Computed values

WMgB4 (space group #71) by r2SCAN meta-GGA => nearest neighbours (B–B) 1.71 Å, nearest neighbours (Mg–B) 2.38 Å, nearest neighbours (W–B) 2.41 Å
PdSe2Br (space group #10) by r2SCAN meta-GGA => nearest neighbours (Se–Se) 2.35 Å, nearest neighbours (Pd–Se) 2.52 Å, nearest neighbours (Pd–Br) 2.69 Å